dissociative electron ionisation of an isolated MoI$_4$ molecule into MoI$_3$⁺, atomic iodine and 2 outgoing electrons by r²SCAN-D4//ωB97X-D3(BJ) (remark: not checked against measurements; includes a large, rough spin-orbit shift) -> thermochemical threshold energy at 0 K 10.52 eV